First-principles data

[r²SCAN + Boltzmann transport with a constant relaxation time] SrPdSn3 in I4mm, geometry optimized at the r²SCAN level (remark: this method missed its lab check on Hall coefficients for a constant mean free path; a component's sign depends on the scattering that is assumed): ordinary RH at 295 K (H ∥ a, low-field limit, negative if electron-like) = 3.35 ×10⁻¹⁰ m³/C, ordinary Hall resistivity per unit field ρH/B at 295 K for weak B along c (negative for electron-like conduction) = 5.42 ×10⁻¹⁰ m³/C, directionally averaged low-field Hall coefficient R0 at T = 295 K = 4.04 ×10⁻¹⁰ m³/C